DFT results

Zr2AuAg (space group P4/mmm) was studied in PBEsol, where its ΔHf equals -0.30 eV/atom.
yttrium orthoniobate (space group I41/amd) was studied in PBEsol, where its ΔHf equals -3.18 eV/atom.
Within rVV10, a 2D sheet of NbW4S10 (space group Cm) (1 layer) is found to have a ΔHf of -0.86 eV/atom.
ordered Cs0.25K0.25Rb0.5CaAs (space group I4mm) was studied in r2SCAN+rVV10, where its ΔHf equals -1.04 eV/atom.
Within r2SCAN, Y4BSe2S (space group Cmmm) is found to have a ΔHf of -1.74 eV/atom.
Within PET-OMat-S (machine-learned potential), YRu2Ge2 (space group I4/mmm) is found to have a ΔHf of -0.64 eV/atom.
Within PBEsol, Ti6In6P2N (space group C2/m) is found to have a ΔHf of -0.70 eV/atom.
La6Pd3PtGe4 (space group C2) was studied in HSE06, where its ΔHf equals -1.01 eV/atom.
ordered Al2Se2Te0.5S0.5 (space group Pmm2) was studied in PET-OMat-S+D3(BJ) (machine-learned potential), where its ΔHf equals -0.77 eV/atom.
Within PBEsol, Y2Hf4C3N3 (space group P2/m) is found to have a ΔHf of -1.43 eV/atom.
Within HSE06, VIr3 (space group P63/mmc) is found to have a ΔHf of -0.61 eV/atom.
TaCo3 (space group I4/mmm) was studied in HSE06 (remark: doubtful: it includes the strain energy of another functional's geometry), where its ΔHf equals 0.00 eV/atom.
A sheet of MnS5F (space group P1) (1 layer) was studied in r2SCAN+rVV10, where its ΔHf equals -0.58 eV/atom.
Rh3In (space group Pmmn) was studied in r2SCAN+SOC (remark: doubtful: it includes the strain energy of another functional's geometry), where its ΔHf equals -0.18 eV/atom.
GeSc2Te4 (space group I-4m2) was studied in rSCAN (remark: doubtful: it includes the strain energy of another functional's geometry), where its ΔHf equals -0.93 eV/atom.
Nb3VCr2Co2 (space group I4mm) was studied in r2SCAN+rVV10 (remark: doubtful: a missing or small moment may come from starting with too little spin, or none), where its ΔHf equals 0.09 eV/atom.